With DFT (r2SCAN), we obtain for Ca3Pt4Ga4 [I-43m] a R(450 nm) of 35 %, a R(550 nm) of 51 %, a R(633 nm) of 57 % and a R(650 nm) of 57 %.
With DFT (r2SCAN), we obtain for CrFe2Ir [I-4m2] a R(450 nm) of 60 %, a R(550 nm) of 61 %, a R(633 nm) of 61 % and a R(650 nm) of 61 %.
Calculations on yttrium palladium germanide (YPdGe3) [P2/m] with DFT (r2SCAN) yield a R(450 nm) of 52 %, a R(550 nm) of 52 %, a R(633 nm) of 54 % and a R(650 nm) of 54 %.
With DFT (r2SCAN), we obtain for the Nb-Rh compound Nb5Rh [Cmmm] a R(450 nm) of 64 %, a R(550 nm) of 67 %, a R(633 nm) of 69 % and a R(650 nm) of 69 %.
Calculations on SrCu2Sn [R-3m] with DFT (r2SCAN) yield a R(450 nm) of 40 %, a R(550 nm) of 58 %, a R(633 nm) of 64 % and a R(650 nm) of 65 %.
With DFT (r2SCAN), we obtain for La2MgPt2Zn3 [Cm] a R(450 nm) of 55 %, a R(550 nm) of 54 %, a R(633 nm) of 53 % and a R(650 nm) of 53 %.
Calculations on yttrium palladium telluride (Y3PdTe2) [C2/m] with r²SCAN+rVV10 yield a R(450 nm) of 34 %, a R(550 nm) of 27 %, a R(633 nm) of 25 % and a R(650 nm) of 24 %.
With DFT (r2SCAN), we obtain for CsPdH3 [P63/mmc] a R(450 nm) of 40 %, a R(550 nm) of 39 %, a R(633 nm) of 39 % and a R(650 nm) of 39 %.
With DFT (r2SCAN), we obtain for the Mg-Ru-Rh-Sn compound MgRuRhSn [F-43m] a R(450 nm) of 43 %, a R(550 nm) of 47 %, a R(633 nm) of 48 % and a R(650 nm) of 48 %.
With DFT (r2SCAN), we obtain for the La-Cu-Ga compound La2Cu2Ga [Immm] a R(450 nm) of 56 %, a R(550 nm) of 63 %, a R(633 nm) of 62 % and a R(650 nm) of 61 %.
With r²SCAN+rVV10, we obtain for BaCd2SbAs [P3m1] a R(450 nm) of 41 %, a R(550 nm) of 44 %, a R(633 nm) of 42 % and a R(650 nm) of 41 %.
With DFT (r2SCAN), we obtain for the Ta-Nb-W compound Ta2NbW [Fm-3m] a R(450 nm) of 49 %, a R(550 nm) of 46 %, a R(633 nm) of 51 % and a R(650 nm) of 53 %.